Calculated properties

GeO2 (amorphous), reaction Ge-O + H2 → Ge-H + H-O of one molecule with one Ge-O bond, representative scissile bond of 1.76 Å, attacked Ge center 4-fold coordinated by O, departing O 2-fold by Ge with a bond angle of 126° by rev-vdW-DF2 on r2SCAN+rVV10 geometries (remark: not checked against measurements; a learned potential made the glass) -> relative energy ΔE of the reactant complex (free gas + empty glass = 0) -0.06 eV
gaseous WO(OMe), name: methoxooxotungsten by ωB97X-D3(BJ) -> shortest centre–ligand W–O bond distance 1.703 Å, longest W(center)–O(ligand) distance 1.889 Å, angle between two W–O bonds 147 °
HNMe2 adsorbed on amorphous Al2O3 with 7.2 OH per nm², coverage 0.90 per nm², intact by r2SCAN+rVV10 (remark: one small patch, and a learned potential made the glass; the surface is metastable, as it has a lower form) -> deformation energy of the surface 0.58 eV, adsorbate strain energy (distortion/interaction analysis) 0.04 eV, ΔE_int of the deformed adsorbate and slab -2.13 eV, nonlocal correlation contribution to the adsorption energy (dispersion) -0.29 eV
CH3C(CH3)N(ads) → CH3C(CH2)N(ads) + H(ads) on Si-terminated Mo3Si(110) by rev-vdW-DF2 (remark: not checked against measurements) -> reaction energy at infinite separation of the adsorbed species 0.15 eV
process H2O2 + Hf(OH)3(OAl(OH)2(H2O)) → Hf(OH)3(OOH) + Al(OH)3(H2O) in the aqueous phase, 1 M undissociated species in pure water, implicit solvent only by LC-ωPBE-D3(BJ)/SMD//B3LYP-D4 (remark: checked against only a few measurements) -> reaction Gibbs energy Δ_rG at 25 °C 16.6 kJ mol⁻¹
thermal ALD cycle RuCp(CO)2Et/purge/H2O/purge for Ru growth on Ru(10-15), doses: 10 Pa for 2 s then 100 Pa for 10 s, with 5 s purges by a mean-field microkinetic model on RPBE//rev-vdW-DF2 (worse than guessing on published processes) (remark: this model missed its lab check; every site acts as a step edge in the model; the precursor already loosens a ligand as it lands; the model has no sink for the precursor's carbon, so any that stays limits growth; no sign that the precursor is stable) -> upper bound of the ALD temperature window, 50–400 °C scan 400 °C
Σ51 (551)[1-10] symmetric tilt grain boundary in bcc Mo by LAK + Landauer transport (remark: the same calculation in r2SCAN missed its lab check) -> AR 0.759 fΩ m², mean reflection coefficient for electrons 46.1 %, areal Landauer conductance 0.6067 ×10¹⁵ S/m²
polar orthorhombic (Pca21) HfO2 with Sc on 3.12% of the cation sites and H on 1.56% of the anion sites, stress-free, one quasi-random Hf31ScO63H cell, single domain, axis 1 the long one and 3 along the polarization as counted from fluorite by HSE06 hybrid DFT (remark: not checked against measurements) -> C44 97 GPa, C55 91 GPa, C66 132 GPa
amorphous mixed oxide of indium, gallium and zinc in the atomic proportions 3:2:1, In atom (neighbours O at 2.08, 2.12, 2.13 and 2.22 Å; nearest metal Ga at 2.95 Å; 5.17 Å from the defect) at an O vacancy (charge +1; the missing O was bonded to 1 In, 1 Ga and 1 Zn; nearest metals Zn at 2.1 Å, In at 2.4 Å, Ga at 2.4 Å, Ga at 2.6 Å and Zn at 3.2 Å) by HSE06 on r2SCAN geometries (remark: not checked against measurements; a learned potential made the glass; this method's Ga and In couplings were 30 to 70% too small in two measured radicals; the isotropic part lacks core polarization; this form is never the stable one in HSE06) -> ¹¹⁵In isotropic hyperfine coupling constant 1291 MHz, ¹¹⁵In HFCC (smallest-magnitude principal component) 1229 MHz, ¹¹⁵In hyperfine interaction along the principal axis of second-strongest coupling 1231 MHz, ¹¹⁵In A-tensor principal value (largest by absolute value) 1414 MHz
[Cu(OH)3(H2O)2]⁻ anion in water, square pyramidal, doublet by ωB97M-V/SMD//B3LYP-D4 with 12 explicit outer waters -> summed IAO partial charge of the outer waters -0.43 e
amorphous InGaZnO4 with a low mass density of 5.24 g cm⁻³, Ga atom (bonded to 4 O; 3.31 Å from the defect) at an O vacancy holding one H (charge +1; as H on metal; the missing O was bonded to 2 Ga and 1 Zn; nearest metals Ga at 1.8 Å, Ga at 1.9 Å, Zn at 2.6 Å, Zn at 3.0 Å and Zn at 3.2 Å) by r2SCAN meta-GGA (remark: not checked against measurements; a learned potential made the glass; without the cell's charged background, about 0.2 eV higher per unit of positive charge; with the core hole its sign may differ) -> initial-state chemical shift of the Ga 1s binding energy from its mean in the defect-free film -0.81 eV, defect-induced initial-state shift in the Ga 1s binding energy of the same atom -0.01 eV
bare monoclinic WO3(001), etch step CH3F(g) → CH3 (on 1 O) + F (on 1 W) (CH3F breaking its C-F bond), 1.08 nm² cell by ωB97M-V//r2SCAN+rVV10 (remark: not checked against measurements) -> E_ads of the reactant prior to reaction (more negative = stronger binding) -0.76 eV, reaction energy from the separated reactants to the product -0.69 eV
TiO2 in the rutile structure with Er on 2 of the Ti sites and 1 O site left vacant in 12 formula units, lowest-energy ordering found, stress-free lattice, symmetry P1, ideal rutile axes chosen so that a ≤ b, single domain, mechanically clamped response at 0 K by DFT-LDA (remark: the same calculation in r2SCAN+rVV10 missed its lab check; the rutile cell can't hold a distortion that may lower it; functionals disagree on whether it's polar; the cell is polar, so this may be a frozen ferroelectric's response; undoped rutile TiO2 comes out much too soft) -> b-axis large-signal dielectric constant κ for a ±1 MV/cm field swing 44.8, polarisation response to a 1 MV/cm field along b, in the less polarisable sense 3.87 μC cm⁻², ESD at 1 MV/cm along b (stiffer bias polarity) 1.93 J/cm³, change in polarization on applying 1 MV/cm along the softer of the ±b directions 3.89 μC cm⁻², energy-storage density W at E = 1 MV/cm (E ∥ b, softer polarity) 1.94 J/cm³
a Si dangling bond (backed by three Si) near the interface of HfO2 on Si(001), 0.7 Å into the Si from interface 2, the lower (001) face of Si against HfO2, total charge 0, reaction: Si• + HCl → Si-Cl + H by HISS (remark: one path at one site in one model; the bonds that change differ from those named; the released atom ends up bonded, not free; an end point may not be fully relaxed; not checked against measurements) -> energy of the reaction-path starting point relative to the neutral dangling bond and HCl at infinite separation 0.45 eV, energy of the transition state with respect to the neutral dangling bond plus free HCl 0.64 eV, asymptotic reaction energy (separated reactants to separated products) 0.25 eV
quartz (silicon(IV) oxide) (P3_221, no. 154), Fe_Si defect, charge 0, spin 2, about C2 symmetry, nucleus: O with 2 Si at 1.61 Å, 3.97 Å from the atom with the most spin, mean of 2 alike by HSE06 hybrid DFT -> oxygen-17 hyperfine interaction tensor eigenvalue closest to zero -0.17 MHz, intermediate-magnitude principal value of the ¹⁷O hyperfine tensor -0.31 MHz, oxygen-17 hyperfine interaction tensor eigenvalue farthest from zero -0.95 MHz, core correction A_1c to the ¹⁷O Fermi-contact hyperfine coupling 0.01 MHz
the gas-phase dissociation SbF3⁻ → SbF2 + F⁻ by ωB97M-V//ωB97X-D3(BJ) (remark: not checked against measurements) -> energy change on dissociation at 0 K 2.62 eV
a-HfO2 (6.7 OH/nm²), reaction PH3 → PH2* + H* (with the H going to the surface's O), A = 1.19 nm², P = 10 Pa by transition-state theory on rev-vdW-DF2//r2SCAN+rVV10 (remark: this method missed its lab check on sticking probabilities; one patch of a glass that a learned potential made; other bonds change too) -> k_B T² d ln k/dT for the reaction from the adsorbed state at 250 °C 0.78 eV, log k (base 10, k in s⁻¹) for the surface reaction from the adsorbed state at 250 °C 4.0, common logarithm of the rate coefficient for the reverse process (per second) at 250 °C 11.7, log10 of the gross forward rate per site in s⁻¹ at 250 °C, not corrected for the reverse reaction -2.6
monoclinic β-Ga2O3 (C2/m) with 8.33% of the Ga atoms replaced by Nb (3.2×10²¹ cm⁻³), periodic neutral impurity centers of C_1h symmetry, 6 O in the first coordination shell, pristine r2SCAN lattice vectors, non-SOC calculation by r2SCAN meta-GGA (remark: not checked against measurements; dopant states pin the Fermi level, so the carrier count is an estimate) -> mean energy of the third-lowest majority-spin Nb d level in the conduction band (above the valence band edge) 4.67 eV, bottom of the third-lowest majority-spin Nb d level in the conduction band (above the valence band edge) 4.56 eV, top of the third-lowest majority-spin Nb d level in the conduction band (above the valence band edge) 4.73 eV, filling of the third-lowest majority-spin Nb d level in the conduction band 0.0 %, share on Nb of the third-lowest majority-spin Nb d level in the conduction band 78 %
gaseous HF, partial pressure 10 Pa in 100 Pa of N2 by unimolecular rate theory on ωB97M-V//PBE0-D3(BJ) (remark: this method missed its lab check on main-group rates) -> log10 of the upper-bound overall first-order rate of one-step unimolecular decomposition in s⁻¹ at 100 °C -71.0, log10 of the upper-bound overall first-order rate of one-step unimolecular decomposition in s⁻¹ at 200 °C -54.6, log10 of the upper-bound overall first-order rate of one-step unimolecular decomposition in s⁻¹ at 300 °C -43.9, log10 of the upper-bound overall first-order rate of one-step unimolecular decomposition in s⁻¹ at 400 °C -36.3
zero-bias MIM junction of FE Hf0.5Zr0.5O2(001) (Pca2_1) with W(110) on both sides, 8 cation planes thick, ordered alloy, bcc W strained to fit the film, abrupt single-domain model, polarization counted from cubic fluorite, with 1/6 O added for each outermost cation at its top interface, at the top electrode by PBEsol with a finer k-mesh on r2SCAN+rVV10 geometries (remark: the same calculation in r2SCAN+rVV10 missed its lab check; includes any change in the interface's bonding) -> electron barrier change ΔΦ_n upon polarization switching (away from the electrode minus toward it) -0.25 eV
Pca2₁ ZrO2 with 6.25% Sc on cation sites, compensated by vacancies on 1.56% of O sites, (111) thin film, 0% epitaxial strain, one Zr30Sc2O63 SQS supercell, lowest unconstrained path found for ferroelectric switching of 32 f.u. by DFT-LDA (remark: not checked against measurements; its saddle is one of uniform reversal) -> activation barrier for ferroelectric switching 23.5 meV per formula unit
gas-phase reaction PdCp(allyl) → PdCp + allyl by a collision-limit estimate on CCSD(T)//PBE0-D3(BJ) (remark: not checked against measurements; a structure keeps a stray imaginary mode; the program warned about an electronic state) -> log₁₀ of the upper-bound high-pressure-limit rate coefficient in s⁻¹ at 200 °C -16.4, log₁₀ of the upper-bound high-pressure-limit rate coefficient in s⁻¹ at 300 °C -10.0, log₁₀ of the upper-bound high-pressure-limit rate coefficient in s⁻¹ at 400 °C -5.5
Si(111) with one H bonded to every outermost Si atom, etch step (*Si)GeF3 + F(g) → *Si• + GeF4(g) (F• breaking the last Ge-Si back bond, from the Ge side), 1.15 nm² surface cell by HSE06-D3(BJ)//r2SCAN+rVV10 (remark: not checked against measurements) -> E_rxn, isolated reactants to isolated products -1.97 eV
Cu (copper) (Fm-3m, no. 225), atomic H_ads on the (111) face, unreconstructed stepped (332) surface with 11.7 Å wide terraces separated by close-packed, {111}-microfaceted B steps, one H every 7.6 Å along the step direction by r2SCAN+rVV10 on rescaled PBEsol geometries (remark: not checked against measurements; sensitive to the k-mesh) -> terrace-to-step segregation energy (lowest-energy site on each, positive for enrichment at steps) 0.09 eV, shift in step-edge energy per unit length for terrace-to-step transfer of hydrogen -12 meV/Å, log₁₀ of the step/terrace Boltzmann population ratio per site at 25 °C (lowest-energy site of each, dilute limit) 1.5, log₁₀ of the step/terrace Boltzmann population ratio per site at 200 °C (lowest-energy site of each, dilute limit) 1.0, log₁₀ of the step/terrace Boltzmann population ratio per site at 400 °C (lowest-energy site of each, dilute limit) 0.7
Si0.5Ge0.5(100) 2×1 with a single H bonded to each dimer atom, etch step (*Ge)(*GeH)(*Si)SiH + Cl2(g) → (*Ge)(*Si)SiHCl + *GeHCl (Cl2 breaking the Si-Ge dimer bond), four-coordinate silicon site, initial bond distances 1.49 Å to hydrogen, 2.36 Å to silicon, 2.40 and 2.45 Å to germanium, 1.22 nm² cell by r2SCAN+rVV10 (remark: one random arrangement of the alloy) -> Si-Cl separation at the saddle point (bond formed in the reaction) 4.67 Å, Ge-Cl separation at the saddle point (bond formed in the reaction) 2.73 Å, Cl···Cl separation in the transition state, a bond that is broken 2.26 Å, r(Si-Ge) at the TS, bond broken 2.72 Å, minimum possible magnitude of the TS imaginary frequency 122 cm-1
polar dissociation of an isolated MoCl4(NH2) molecule to MoCl4⁻ and NH2⁺ by electron impact by ωB97M-V//ωB97X-D3(BJ) (remark: not checked against measurements) -> thermodynamic threshold (T = 0 K) 10.22 eV
amorphous Si3N4 with 4.3×10¹⁴ cm⁻² NH2 and 4.3×10¹⁴ cm⁻² NH, reaction N-H* + MoCl5 → N-MoCl4* + HCl at a full inhibitor layer of benzotriazole (bound by benzotriazole + NH2* → C6H4N3* + NH3; 3.4 per nm²), 1.16 nm² supercell by rev-vdW-DF2//r2SCAN+rVV10 (remark: not checked against measurements; a higher saddle may lie on the way; an unconfirmed saddle; its edge-sharing tetrahedra may be unusually reactive; one patch of a glass that a learned potential made; the slab has a lower form) -> ΔE‡ relative to the separated reactants 1.95 eV, activation barrier from the adsorbed state 2.59 eV, ΔE_TS = E_TS(with inhibitor) − E_TS(without inhibitor), best site on each surface 2.79 eV
polar orthorhombic (Pca21) ZrO2 with Mg on 3.12% of the cation sites and compensating vacancies on 1.56% of the O sites, (001) film at +2% biaxial strain, one quasi-random Zr31MgO63 cell, uniform polarization reversal with oxygen crossing the cation planes, through Pbcm by DFT (PBEsol) (remark: the same calculation in r2SCAN+rVV10 missed its lab check; real films switch at far lower fields) -> intrinsic switching field from the maximum slope of the energy path, forward 13.9 MV/cm, ideal coercive field from the steepest point of the switching energy profile, backward 13.9 MV/cm
wurtzite AlN with 16.7% Ca and 16.7% Hf on the cation sublattice, (0001)-oriented film at +1% biaxial strain, single Al32Ca8Hf8N48 special quasirandom structure, monodomain by DFT (PBEsol) (remark: not checked against measurements) -> stress-form piezoelectric constant (e33) 2.11 C/m², stress-form piezoelectric constant (e31) -0.66 C/m², stress-form piezoelectric constant (e15) -0.26 C/m², effective piezoelectric stress coefficient e31,f of a clamped film -1.92 C/m²
In-Ga-O in the amorphous phase (In:Ga at. ratio 1:1), O atom (bonded to 3 In; to 3 In and 1 Ga without the defect; 2.59 Å from the defect) at interstitial H (charge -1; as a hydroxyl; nearest metals Ga at 2.4 Å, Ga at 2.5 Å, In at 2.7 Å, In at 2.7 Å and Ga at 2.7 Å) by LAK on r2SCAN geometries (remark: such values missed their lab check; a learned potential made the glass; metals trap two of the electrons, and in HSE06 such forms are almost never as stable as charge +1; includes a lasting rearrangement of the glass) -> ¹⁷O C_Q 3.34 MHz
ZnO (zinc monoxide), P_O defect, neutral charge state, 1 unpaired electron, defect concentration 1 × 10²⁰ cm⁻³ by HSE06 (partly with r2SCAN force constants) + T-matrix and Boltzmann transport (remark: the same calculation in r2SCAN missed its lab check; leaves out scattering by the defect's spin or reorientation; the change in the bonds probably reaches beyond the atoms calculated) -> mode-averaged phonon scattering rate at 1.5 THz due solely to defect-induced mass disorder 0.039 ns⁻¹, mode-averaged phonon scattering rate at 2 THz due solely to defect-induced mass disorder 0.12 ns⁻¹, mode-averaged phonon scattering rate at 3 THz due solely to defect-induced mass disorder 1.0 ns⁻¹, mode-averaged phonon scattering rate at 4 THz due solely to defect-induced mass disorder 0.85 ns⁻¹
cubic diamond (carbon), Ar_i defect, at the lowest point of the migration energy curve by HSE06 hybrid DFT (remark: the same calculation in r2SCAN missed its lab check) -> Ω_rel at q = 0 17.6 Å^3